{"compound": "K4SeSO6", "space_group": "P3m1", "method": "SevenNet-0 (machine-learned potential)", "bulk modulus [GPa]": 25}
{"compound": "tetragonal Ir3CuAl4", "space_group": "P4/mmm", "method": "PBEsol", "bulk modulus [GPa]": 216}
{"compound": "triclinic In2AlGa3N6", "space_group": "P1", "method": "GFN1-xTB (tight binding)", "bulk modulus [GPa]": 92}
{"compound": "tetragonal CaB2C2", "space_group": "I4/mcm", "method": "r2SCAN", "bulk modulus [GPa]": 142}
{"compound": "Cd2ScZn", "space_group": "F-43m", "method": "PBEsol", "bulk modulus [GPa]": 80}
{"compound": "tetragonal TiSi3C4", "space_group": "P-4m2", "method": "PBEsol", "bulk modulus [GPa]": 204}
{"compound": "Rb5HBr3F", "space_group": "Cm", "method": "HSE06", "bulk modulus [GPa]": 12}
{"compound": "BaMgSb", "space_group": "I4/mmm", "method": "PET-OMat-S (machine-learned potential)", "bulk modulus [GPa]": 30}
{"compound": "tetragonal NiAgBi4", "space_group": "P4/mmm", "method": "HSE06", "bulk modulus [GPa]": 66}
{"compound": "rhombohedral LiInTe2", "space_group": "R-3m", "method": "PET-MAD-S 1.6 (machine-learned potential)", "bulk modulus [GPa]": 34}
{"compound": "orthorhombic WAu5", "space_group": "Cmmm", "method": "HSE06", "bulk modulus [GPa]": 177}
{"compound": "monoclinic Cs2LiInI4", "space_group": "P2/m", "method": "PET-OMat-S+D3(BJ) (machine-learned potential)", "bulk modulus [GPa]": 14}
{"compound": "cubic Cs4IF3", "space_group": "Pm-3m", "method": "PET-OMAD-S (machine-learned potential)", "bulk modulus [GPa]": 15}
{"compound": "Ta2VCo3", "space_group": "R-3m", "method": "HSE06", "bulk modulus [GPa]": 263}
{"compound": "Zn3STe2", "space_group": "Cc", "method": "Stillinger-Weber (force field)", "bulk modulus [GPa]": 85}
{"compound": "tetragonal BaLaNb2O6", "space_group": "P4/mmm", "method": "PBEsol", "bulk modulus [GPa]": 192}
{"compound": "beta-PbF2", "method": "PBEsol", "bulk modulus [GPa]": 77, "expt.": "bulk modulus = 61.07 GPa (fluorite, single crystal, from stiffness constants)"}
{"compound": "orthorhombic Pb3CdTe4", "space_group": "Cmmm", "method": "GFN1-xTB (tight binding)", "bulk modulus [GPa]": 78}
{"compound": "monoclinic Nb4V3WAl4", "space_group": "P2/m", "method": "PBEsol", "bulk modulus [GPa]": 179}
{"compound": "orthorhombic Ti3SeS", "space_group": "Cmcm", "method": "PET-OMat-S (machine-learned potential)", "bulk modulus [GPa]": 47}
{"compound": "monoclinic PoTeCl2", "space_group": "C2/m", "method": "optPBE-vdW", "bulk modulus [GPa]": 16}
{"compound": "cubic RuPtGaAl", "space_group": "F-43m", "method": "PBEsol", "bulk modulus [GPa]": 218}
{"compound": "hexagonal Ta4Mo3", "space_group": "P6/mmm", "method": "HSE06", "bulk modulus [GPa]": 232}
{"compound": "CsK2Rb2F5", "space_group": "C2/m", "method": "PET-MAD-S 1.6+D3(BJ) (machine-learned potential)", "bulk modulus [GPa]": 33}
{"compound": "Y5Ag", "space_group": "P4/mmm", "method": "PBEsol", "bulk modulus [GPa]": 48}
{"compound": "tetragonal Sc2AuAl", "space_group": "P4/mmm", "method": "HSE06", "bulk modulus [GPa]": 90}
{"compound": "trigonal Rh2Ga2Ge", "space_group": "P-3m1", "method": "PBEsol", "bulk modulus [GPa]": 158}
{"compound": "tetragonal SrRhSi3", "space_group": "I4mm", "method": "PET-OMAD-S (machine-learned potential)", "bulk modulus [GPa]": 97}
{"compound": "tetragonal ZrPtNiZn", "space_group": "I-4m2", "method": "PBEsol", "bulk modulus [GPa]": 176}
{"compound": "tetragonal SrAu5Zn", "space_group": "I-4m2", "method": "PET-OMat-S (machine-learned potential)", "bulk modulus [GPa]": 92}
{"compound": "orthorhombic Al3NP2", "space_group": "Imm2", "method": "SevenNet-0+D3(BJ) (machine-learned potential)", "bulk modulus [GPa]": 97}
{"compound": "tetragonal La3O4Br", "space_group": "P4/mmm", "method": "PBEsol", "bulk modulus [GPa]": 56}